Calculated properties

Rh(CH2CHCHCH)_ads → Rh_ads + CH2CHCHCH_ads on rhodium (100)
functional: rev-vdW-DF2
Rh-C distance in the transition state (breaking bond): 3.21 Å
magnitude of the transition state's imaginary frequency (rigid slab): 119 cm-1
net Bader charge on the adsorbate in the transition state: -0.37 e
zero-point correction to the forward barrier: -0.01 eV